Computed values

According to LDA, TaSi [Cmmm, #65] has a density of states within about 0.2 eV of the Fermi level of 0.407 states/eV per atom and a mean Fermi velocity of 8.363 10⁵ m/s.
At the PBE level, GeRuSe₄ [Cmmm, #65] (at 1 GPa) shows a density of states within about 0.2 eV of the Fermi level of 0.812 states/eV per atom.
According to WC, Nb₂VN₃ [Immm, #71] (at 4.5 GPa) has a density of states within about 0.2 eV of the Fermi level of 0.590 states/eV per atom, a spin polarisation near the Fermi level of 15.62 % and a largest spin moment on one atom of 0.756 μB.
According to PBEsol, BiSc2InN4 [P4/mmm] has a density of states within about 0.2 eV of the Fermi level of 0.135 states/eV per atom.
According to PBE, ordered CuGa₁.₅Al₁.₅ [P4̄m2, #115] (at 10 GPa) has a density of states within about 0.2 eV of the Fermi level of 0.313 states/eV per atom.
According to rSCAN, PdAuSn₈ [C222, #21] ((001)-plane biaxial strain: -2.25%) has a density of states within about 0.2 eV of the Fermi level of 0.349 states/eV per atom.
At the r²SCAN level, Mn₂FeNi [P4mm, #99] shows a density of states within about 0.2 eV of the Fermi level of 0.925 states/eV per atom, a mean Fermi velocity of 2.516 10⁵ m/s, a spin polarisation near the Fermi level of 30.63 % and a largest spin moment on one atom of 2.907 μB.
At the r²SCAN level, V₃CdN [Pm3̄m, #221] shows a density of states within about 0.2 eV of the Fermi level of 0.700 states/eV per atom, a spin polarisation near the Fermi level of 22.85 % and a largest spin moment on one atom of 1.200 μB.
According to PBEsol, Ta₃MoS₆ [R3, #146] (remark: doubtful: the average over energy may be far from the value at the Fermi level itself, and can even change the other way) has a density of states within about 0.2 eV of the Fermi level of 0.553 states/eV per atom.
At the RPBE level, Ca₃In₃CdPb [R3̄m, #166] (in the Ca₃La₃CdPb lattice) shows a density of states within about 0.2 eV of the Fermi level of 0.648 states/eV per atom.
At the LDA level, TaWS3Se [P3m1] (+1% biaxial strain in the (0001) plane) shows a density of states within about 0.2 eV of the Fermi level of 0.429 states/eV per atom.
According to r²SCAN, D022 titanium trialuminide [I4/mmm, #139] (at 3 GPa) has a density of states within about 0.2 eV of the Fermi level of 0.391 states/eV per atom and a mean Fermi velocity of 5.098 10⁵ m/s.
According to LDA, Fe₃PdN [Pm3̄m, #221] has a density of states within about 0.2 eV of the Fermi level of 1.188 states/eV per atom, a spin polarisation near the Fermi level of -34.20 % and a largest spin moment on one atom of 2.216 μB.
According to PBEsol, FeB-type titanium monosilicide [Pnma, #62] (uniaxially strained by +3% along [100], zero transverse strain) has a density of states within about 0.2 eV of the Fermi level of 0.322 states/eV per atom, an energy relative to the unstrained cell of 8.579 meV/atom and a uniaxial stress, positive in tension of 6.418 GPa.
At the PBEsol level, cubic trivanadium silicide (at 4 GPa) shows a density of states within about 0.2 eV of the Fermi level of 1.502 states/eV per atom.
According to LDA (VWN), TaReS₃Te [P3m1, #156] has a density of states within about 0.2 eV of the Fermi level of 0.744 states/eV per atom.
At the r2SCAN+rVV10 level, face-centered cubic copper shows a density of states within about 0.2 eV of the Fermi level of 0.282 states/eV per atom and a mean Fermi velocity of 11.53 10⁵ m/s.
According to PBE, NiSi2 [Fm-3m] (-2.25% uniaxial strain along [110], other dimensions held) has a density of states within about 0.2 eV of the Fermi level of 0.299 states/eV per atom, a mean Fermi velocity of 6.580 10⁵ m/s, an energy relative to the unstrained cell of 4.841 meV/atom and a uniaxial stress, positive in tension of -5.364 GPa.
At the LAK level, CaCdGe [P6̄2m, #189] (remark: doubtful) shows a density of states within about 0.2 eV of the Fermi level of 0.031 states/eV per atom.
At the PBE level, CoNi₂Al₂ [I4/mmm, #139] shows a density of states within about 0.2 eV of the Fermi level of 0.524 states/eV per atom, a Drude plasma energy (mean over directions) of 4.426 eV, a Drude plasma energy (in the basal plane) of 4.531 eV, a Drude plasma energy (along c) of 4.210 eV, a resistivity times mean free path, ρλ (mean over directions) of 11.32 10⁻¹⁶ Ω m² and a resistivity times mean free path, ρλ (in the basal plane) of 10.53 10⁻¹⁶ Ω m².
At the PBEsol level, FePdB₂ [I4̄m2, #119] shows a density of states within about 0.2 eV of the Fermi level of 0.627 states/eV per atom, a spin polarisation near the Fermi level of -70.05 % and a largest spin moment on one atom of 0.840 μB.
At the PBE level, diantimony tetroxide [I4₁/amd, #141] shows a density of states within about 0.2 eV of the Fermi level of 0.212 states/eV per atom and an energy relative to the C2/c structure of 146.5 meV/atom.
According to revTPSS, CeZr [R-3m] (+0.5% biaxial strain in the (0001) plane) has a density of states within about 0.2 eV of the Fermi level of 2.229 states/eV per atom and a mean Fermi velocity of 2.832 10⁵ m/s.
At the PBE level, PbSi [I4̄m2, #119] (in the PbGa lattice) shows a density of states within about 0.2 eV of the Fermi level of 0.556 states/eV per atom and a mean Fermi velocity of 10.66 10⁵ m/s.
At the PBE level, Pt₂Cu [I4/mmm, #139] (in the Co₂Cu lattice) shows a density of states within about 0.2 eV of the Fermi level of 0.917 states/eV per atom and a mean Fermi velocity of 4.520 10⁵ m/s.
According to PBEsol, SbAlPAs [Pmm2, #25] has a density of states within about 0.2 eV of the Fermi level of 0.242 states/eV per atom and a mean Fermi velocity of 6.351 10⁵ m/s.
According to PBE, MnGaGe [P4/nmm, #129] ((100)-plane biaxial strain: +0.5%) has a density of states within about 0.2 eV of the Fermi level of 0.575 states/eV per atom, a largest spin moment on one atom of 2.007 μB, an energy relative to the unstrained cell of 0.116 meV/atom and a mean in-plane stress, positive in tension of 0.601 GPa. Experimentally, unstrained MnGaGe (Cu2Sb type, P4/nmm) has an ordered moment of 1.66 μB (for Mn, M(I) site).
At the LAK level, MnFeCo [I4mm] (+2% uniaxial strain along [100]) shows a density of states within about 0.2 eV of the Fermi level of 0.500 states/eV per atom, a mean Fermi velocity of 4.037 10⁵ m/s, a spin polarisation near the Fermi level of -32.03 % and a largest spin moment on one atom of 3.182 μB.
According to LAK, TaWN₂ [Imm2, #44] ((001)-plane biaxial strain: +1.5%) has a density of states within about 0.2 eV of the Fermi level of 0.350 states/eV per atom and a mean Fermi velocity of 5.267 10⁵ m/s.
According to r2SCAN+SOC, AuAgPb₃ [C2, #5] has a density of states within about 0.2 eV of the Fermi level of 0.401 states/eV per atom.
According to PBE, gold [C2/m, #12] has a density of states within about 0.2 eV of the Fermi level of 0.286 states/eV per atom and a mean Fermi velocity of 13.73 10⁵ m/s.
According to PBE, ordered W₀.₅Mo₀.₅N [Imm2, #44] (uniaxially strained by -1% along [100]) has a density of states within about 0.2 eV of the Fermi level of 0.533 states/eV per atom, a mean Fermi velocity of 5.789 10⁵ m/s, an energy relative to the unstrained cell of 1.813 meV/atom and a uniaxial stress, positive in tension of -5.394 GPa.